| Formula | Space group | Case | Theory | Remark | A_iso(⁶⁹Ga) [MHz] | Anisotropic part (A∥ − a_iso)/2 of the ⁶⁹Ga hyperfine interaction [MHz] |
|---|---|---|---|---|---|---|
| wurtzite GaN | P63mc | Ca on Ga's site next to Ca on Ga's site, charge -1, spin 1/2, about Cs symmetry, nucleus: Ga with 4 N at 1.91 to 1.94 Å, 1.91 Å from the atom with the most spin, mean of 2 alike | PBEsol on HSE06 geometries | the isotropic part lacks core polarization | -72.6 | -2.14 |